Calculated properties

[r²SCAN] V3C [Pnma]: interband ε2 (3 eV) = 21, interband ε2 (5 eV) = 11
[r²SCAN] Ag4Sc5Y [P4/mmm]: shear modulus = 32.3 GPa, Young's modulus = 84.3 GPa, Poisson ratio = 0.31, density = 5.71 g/cm³, hydrostatic bulk modulus = 72.7 GPa, universal anisotropy index = 0.44
[r²SCAN] SrGeOsO6 [C2]: sizes of spin moments (with spin-orbit coupling, Os) = 0.75 μB
[r²SCAN] InCuRhTi [F-43m]: wavelength (dip in reflectance) = 460 nm, reflectance (dip in reflectance) = 45 %
[r²SCAN] ZnPd8V2 [C2/m]: electrons per atom (filled shells, V 3d) = 3.7, band centre from the Fermi level (filled shells, V 3d) = -2.04 eV, electrons per atom (filled shells, Pd 4d) = 9.3, band centre from the Fermi level (filled shells, Pd 4d) = -3.06 eV, electrons per atom (filled shells, Zn 3d) = 10, band centre from the Fermi level (filled shells, Zn 3d) = -7.13 eV
[r²SCAN] Rb2TiCl2F4 [C2/m]: mean electron mass = 34.00 m_e
[r²SCAN] CuGe12Si16P3 [P1]: elastic constant (C45) = 11.6 GPa, elastic constant (C46) = -5.3 GPa, elastic constant (C56) = -1.7 GPa
[r²SCAN] InRh3Sc2 [P-3m1]: width of hyperbolic range = 0.00 eV, mean interband ε2 from 800 to 2500 nm = 50
[r²SCAN] Sn2Al2Au5 [P-1]: permittivity at 633 nm (ε1) = -16, permittivity at 633 nm (ε2) = 21
[HSE] AgLa2KS4 [Cmcm]: calculated least direct gap = 2.42 eV, calculated band gap with spin-orbit coupling = 2.34 eV
[r²SCAN] In4LaCa3 [R-3m]: energy of formation = -0.60 eV/atom
[r2SCAN+rVV10] Cs2LaNpS4 [P-3m1]: mean electron mass = 0.53 m_e
[r²SCAN] CuPd6Nb [P4/mmm]: plasma frequency = 3.91 eV, rms Fermi velocity = 3.55 ×10⁵ m/s, resistivity times mean free path = 13.1 ×10⁻¹⁶ Ω m², lowest plasma frequency = 3.84 eV, highest plasma frequency = 4.05 eV, resistivity times mean free path along best axis = 11.0 ×10⁻¹⁶ Ω m²
[r²SCAN] PdPt4Au4 [I4/mmm]: states at the Fermi level = 0.81 per eV per atom
[r²SCAN] ordered Ba1.5Ca0.5TiO4 [P-3m1]: quadrupole coupling size (Ti) = 23.5 MHz, highest NQR line (Ti) = 5.03 MHz
[r2SCAN shifted to the HSE06 gap] Sn2InCsF8 [P-1]: refractive index at 589 nm (at 34° from a) = 1.65, refractive index at 589 nm (at 48° from b) = 1.70, refractive index at 589 nm (at 37° from c) = 1.71
[r²SCAN] Ca3Y2Sb3O14 [C2/m]: net moment = 0.05 μB/atom
[r2SCAN+rVV10] Fr2S2 [Immm]: volume = 43.5 Å³/atom
[r2SCAN+rVV10] PuCu2Ra2S5 [C2/m]: hole mass (along b) = 0.83 m_e, hole mass (along a) = 1.8 m_e, hole mass (normal to the ab plane) = 3.1 m_e
[HSE] Fr3GeS3 [C2/m]: calculated band gap = 2.87 eV
[r²SCAN] InNaGe2O6 pyroxene: electron mass (normal to the bc plane) = 0.33 m_e, electron mass (along c) = 0.35 m_e, electron mass (along b) = 0.36 m_e
[r²SCAN] RhCr5 [Cmmm]: site moments (Rh) = 0.32 μB
[r²SCAN] AlFeHf2 [P4/mmm]: electrons per atom (filled shells, Hf 5d) = 3.2, band centre from the Fermi level (filled shells, Hf 5d) = -2.44 eV, electrons per atom (filled shells, Fe 3d) = 6.8, band centre from the Fermi level (filled shells, Fe 3d) = -1.99 eV, electrons per atom (filled shells, Al 3p) = 2.4, band centre from the Fermi level (filled shells, Al 3p) = -3.07 eV
[r2SCAN+rVV10] SnNpRbTe3 [P21/m]: mean electron mass = 0.35 m_e
[r2SCAN+U] WK2F7 [C2/c]: net moment = 0.10 μB/atom
[r2SCAN+rVV10 shifted to the HSE06 gap] CuKRb2Cs2Sb2 [R-3m]: calculated onset above band gap = 0.56 eV, onset of direct absorption at 10 per μm = 2.20 eV, direct absorption at 589 nm = 1.2 per μm, efficiency of an ideal solar cell 0.5 μm thick by direct absorption = 16.3 %
[r²SCAN] Al2ZnY2 [Immm]: magnetisation = 0.10 T, spin polarisation at Fermi level = 18 %
[r²SCAN] BiZn2Pd8 [C2/m]: nearest neighbours (Pd–Zn) = 2.57 Å, nearest neighbours (Pd–Bi) = 2.70 Å
[r2SCAN+rVV10] SnSbF5 [Pbcm]: mean Bader charge (Sn) = 1.67 e, mean Bader charge (Sb) = 2.24 e, mean Bader charge (F) = -0.78 e
[r2SCAN shifted to the HSE06 gap] Cd2YNaO4 [I4/mmm]: refractive index at 589 nm (across c) = 2.10, refractive index at 589 nm (along c) = 2.13
[HSE] Ga2AuRbBr8 [P-3]: calculated band gap = 2.65 eV
[r²SCAN] Sn4Sc3 [Cmcm]: states at the Fermi level per eV per atom of its element (Sc 3d) = 0.61, states at the Fermi level per eV per atom of its element (Sn 5s) = 0.019, states at the Fermi level per eV per atom of its element (Sn 5p) = 0.18